First-principles data

| Compound | Space group | Case | Functional | Remark | Result |
|---|---|---|---|---|---|
| hafnium zirconium oxide (HfZrO4) | Pc | Al_Zr-C_O, polar orthorhombic phase, Hf and Zr in alternate (001) planes, charge +3, on the O site with 2 Zr at 2.04 to 2.16 Å and 1 Hf at 2.13 Å | r2SCAN | such values missed their lab check, which had only other elements | initial-state Hf 4f core-level binding energy shift relative to the pristine crystal for an atom 3.4 Å from the defect center 0.63 eV; initial-state Hf 4f core-level binding energy shift relative to the pristine crystal for an atom 3.5 Å from the defect center 0.46 eV; initial-state Zr 3d core-level binding energy shift relative to the pristine crystal for an atom 3.6 Å from the defect center 0.40 eV; initial-state Hf 4f core-level binding energy shift relative to the pristine crystal for an atom 3.6 Å from the defect center 0.72 eV; initial-state Hf 4f core-level binding energy shift relative to the pristine crystal for an atom 3.7 Å from the defect center 0.73 eV |
| monoclinic HfO2 | P21/c | H_i-O_i, charge -1 | r2SCAN | such values missed their lab check, which had only other elements; the frozen core may make Hf's shifts 10 to 20% too large | initial-state Hf 4f core-level binding energy shift relative to pristine bulk for an atom 2.4 Å from the defect center (3rd highest value among 3 inequivalent site types at that distance) -0.28 eV; initial-state Hf 4f core-level binding energy shift relative to the pristine crystal for an atom 2.4 Å from the defect center (2nd highest value among 3 inequivalent site types at that distance) -0.14 eV; Hf 4f binding energy shift from the defect-free crystal in the initial-state approximation, for one atom 2.4 Å from the defect centre (highest value of 3 site types at this distance) 0.16 eV; initial-state Hf 4f core-level binding-energy shift relative to the perfect crystal, averaged over 2 atoms 2.9 Å from the defect center -0.18 eV; initial-state Hf 4f core-level binding energy shift relative to the pristine crystal for an atom 3.1 Å from the defect center -0.28 eV |
| HfSiO4 | I41/amd | Si on Hf's site, charge -2 | r2SCAN | such values missed their lab check, which had only other elements | initial-state Hf 4f core-level binding energy shift relative to the pristine crystal for an atom 3.3 Å from the defect center -0.45 eV; initial-state Hf 4f core-level binding energy shift relative to the pristine crystal for an atom 3.4 Å from the defect center -0.61 eV; initial-state Hf 4f core-level binding energy shift relative to the pristine crystal for an atom 3.8 Å from the defect center -0.99 eV |